When OSiO_ads → SiO_ads + O_ads on aluminum-terminated Al3Ta(110) is calculated with rev-vdW-DF2 (remark: not checked against measurements), the ΔE_rxn (species adsorbed separately) is 0.62 eV.

We ran rev-vdW-DF2 on the reaction CH3C(O)CHC(CH2)O* + O* → CH2C(O)CHC(CH2)O* + OH* on Ru(10-11) (remark: not checked against measurements) and found that its ΔE_rxn (species adsorbed separately) is 0.09 eV.

We ran optB88-vdW//rev-vdW-DF2 on the reaction SiIOCH(CH3)2* → SiOCH(CH3)2* + I* on Si-terminated C54-TiSi2(111) (remark: not checked against measurements) and found that its ΔE_rxn (species adsorbed separately) is 0.11 eV.

When the reaction Hf(NH)Cl4* → Hf(NH)Cl3* + Cl* on Hf/N-terminated HfN(100) is calculated with r2SCAN+rVV10//rev-vdW-DF2 (remark: this method puts whole depositions too far uphill; the program warned about an electronic state), the ΔE_rxn (species adsorbed separately) is -0.52 eV.